Simulation summary

orthorhombic BiRbFr2H3F3 [Fmm2] | HSE06 hybrid DFT (remark: doubtful: the cell and its end members may not have kept one structure) | excess enthalpy over a mechanical mixture of Fm-3m Fr2RbBiF6 and Fm-3m Fr2RbBiH6: 7.958 meV atom⁻¹